According to r²SCAN, the (010) surface of BiInO3 in Pna21 (5.6 Å film) has a VBM depth below vacuum of 5.44 eV.
According to GGA-PBEsol, the (101) face of tetragonal silver bismuth fluoride AgBiF₄ in P4/mmm (film 13.0 angstroms in thickness) has a VBM depth below vacuum of 6.18 eV.
According to r2SCAN+D3(BJ)-ATM, the (101̄0) face of trigonal Ba₃Se₂Po in P3̄m1 (film 12.3 angstroms in thickness) has a VBM depth below vacuum of 3.89 eV.
According to r²SCAN, the (112̄0) face of hexagonal ZnSrOTe in P6₃mc (film 10.4 angstroms in thickness) has a VBM depth below vacuum of 4.80 eV.